Computed values

formula  space group  system  method  remark  result
La9Co2Sn3  P-3m1  -  LDA  -  electronic density of states near the Fermi level (within about 0.4 eV) 0.837 states/eV per atom
Mo3CoNi2Si3(100) surface  #44  5.5 Å film  HSE06  -  calculated bandgap energy 0.0 eV
Cd3ZnSeTe3  #25  point defect Sb_Cd (next to 1 Se and 3 Te), 1 in 12  r2SCAN  -  total magnetic moment per cell 1 Bohr magnetons; highest spin moment of any atom 0.331 Bohr magnetons
RhPt4  -  (110) surface slab, about 9 Å thick ({210} on the underlying cubic axes), with Pd for the outermost Pt  PBEsol+SOC  -  WF 5.0 eV
KAg3Cl6  #65  -  r2SCAN  -  cell volume per atom 26 A^3/atom
TiCoSi  P21/m  -  PBEsol  without LO-TO splitting  maximum zone-center phonon frequency (no LO-TO splitting) 455 cm⁻¹
Mg5VRh6(010) surface  #65  12.9 Å film  PBEsol  -  electronic density of states near the Fermi level (within about 0.2 eV) 0.466 states/eV per atom
Fe2GeO5(010) surface  #63  9.8 Å film  PBEsol  -  magnetization M 1.0 μB per atom